Calculated properties

Calculations on the O atom (of those within 4 Å) whose 1s level changes most at an O vacancy (charge +2) in amorphous Ga2O3 (a-Ga2O3) with LAK on r²SCAN geometries (remark: such values missed their lab check; a learned potential made the glass; some sites aren't minima in HSE06; some sites include a lasting rearrangement of the glass) yield a size of the quadrupole coupling C_Q of ¹⁷O (mean over 16 sites) of 5.32 MHz, a size of the quadrupole coupling C_Q of ¹⁷O (lowest of 16 sites) of 3.38 MHz, a size of the quadrupole coupling C_Q of ¹⁷O (highest of 16 sites) of 7.37 MHz and a scatter (1σ) of the size of the quadrupole coupling C_Q of ¹⁷O (over 16 sites) of 1.13 MHz.